Simulation summary

| formula | system | functional | remark | result |
|---|---|---|---|---|
| amorphous In-Ga oxide (In:Ga = 1:5) | Ga atom (neighbours O at 1.83, 1.97, 1.99, 2.00, 2.08 and 2.26 Å; nearest metal Ga at 2.83 Å; 2.69 Å from the defect) at interstitial H (charge +1; as a hydroxyl; nearest metals Ga at 2.4 Å, Ga at 2.6 Å, Ga at 2.7 Å, In at 2.8 Å and In at 2.9 Å) | HSE06 ΔSCF on r²SCAN geometries | not checked against measurements; a learned potential made the glass; without the cell's charged background, about 0.2 eV higher per unit of positive charge | core-level Ga 2p binding-energy shift (relative to its element's mean in the defect-free film) -0.08 eV |
| amorphous indium gallium oxide with an atomic In:Ga ratio of 2:1 | Ga atom (neighbours O at 1.80, 1.84, 1.86 and 1.94 Å; nearest metal In at 3.11 Å; 3.66 Å from the defect) at an O vacancy (charge +2; the missing O was bonded to 4 In; nearest metals In at 1.8 Å, In at 2.3 Å, In at 2.5 Å, In at 2.8 Å and Ga at 3.5 Å) | r²SCAN ΔSCF | not checked against measurements; a learned potential made the glass; includes a lasting rearrangement of the glass; without the cell's charged background, about 0.2 eV higher per unit of positive charge | core-level Ga 2p binding-energy shift (relative to its element's mean in the defect-free film) 0.25 eV |
| a-InGaZnO4 (cooling rate 3 K/ps) | Ga atom (neighbours O at 1.80, 1.84 and 1.91 Å; H at 1.59 Å; nearest metal Ga at 3.02 Å; 1.59 Å from the defect) at an O vacancy with one H 3.4 Å away (charge -1; as H on metal; the missing O was bonded to 2 Ga and 2 Zn; the metals nearest to the vacant site are Zn at 1.3 Å, Zn at 1.6 Å, Ga at 2.3 Å, In at 2.8 Å and Ga at 3.2 Å) | r²SCAN ΔSCF | not checked against measurements; a learned potential made the glass; it may ionize in a larger cell; metals trap two of the electrons, and in HSE06 such forms are almost never as stable as charge +1; without the cell's charged background, about 0.2 eV higher per unit of positive charge | core-level Ga 2p binding-energy shift (relative to its element's mean in the defect-free film) -0.34 eV |
| SiO2 on the polar faces of GaN | Ga atom (bonded to 2 N at 1.91 to 1.94 Å and 1 Ga at 2.47 Å; 2.5 Å from the defect's centre; 1.4 Å into the GaN from the interface at the Ga face (0001) of GaN) at an N vacancy with added F (charge 0; 0.2 Å into the GaN from the interface at the Ga face (0001) of GaN) in a stack | HSE06 ΔSCF | atoms' shifts narrowly missed their lab check; one small model of the interface | core-level Ga 2p binding-energy shift (relative to the same atom without the defect) -0.45 eV |
| amorphous Ga-Zn oxide (Ga:Zn = 2:1) | Ga atom (neighbours O at 1.78, 1.85 and 1.86 Å; H at 1.57 Å; nearest metal Zn at 2.83 Å; 1.57 Å from the defect) at an O vacancy holding two H (charge 0; as two H on metals; the missing O was bonded to 2 Ga and 1 Zn; nearest metals Ga at 1.7 Å, Zn at 1.8 Å, Ga at 2.1 Å, Ga at 3.0 Å and Ga at 3.3 Å) | HSE06 ΔSCF on r²SCAN geometries | not checked against measurements; a learned potential made the glass | core-level Ga 2p binding-energy shift (relative to its element's mean in the defect-free film) -0.76 eV |
| amorphous indium gallium zinc oxide with an atomic ratio of In:Ga:Zn = 1:4:1 | Ga atom (neighbours O at 1.80, 1.83, 1.88 and 1.96 Å; nearest metal Ga at 3.09 Å; 3.34 Å from the defect) at an O vacancy (charge +2; the missing O was bonded to 3 Ga; nearest metals Ga at 2.4 Å, Ga at 2.8 Å, Ga at 2.9 Å, Ga at 3.2 Å and Ga at 3.3 Å) | r²SCAN ΔSCF | not checked against measurements; a learned potential made the glass; includes a lasting rearrangement of the glass; without the cell's charged background, about 0.2 eV higher per unit of positive charge | core-level Ga 2p binding-energy shift (relative to its element's mean in the defect-free film) 0.26 eV |
| amorphous Ga2O3 | Ga atom (with a share of the trapped electrons; neighbours O at 1.92, 1.95 and 1.97 Å; H at 1.95 Å; nearest metal Ga at 2.48 Å; 1.46 Å from the defect) at an O vacancy holding one H (charge -1; as H on metal; the missing O was bonded to 3 Ga; nearest metals Ga at 1.5 Å, Ga at 1.8 Å, Ga at 2.2 Å, Ga at 3.3 Å and Ga at 3.4 Å) | r²SCAN ΔSCF | not checked against measurements; a learned potential made the glass; metals trap two of the electrons; without the cell's charged background, about 0.2 eV higher per unit of positive charge | core-level Ga 2p binding-energy shift (relative to its element's mean in the defect-free film) -0.44 eV |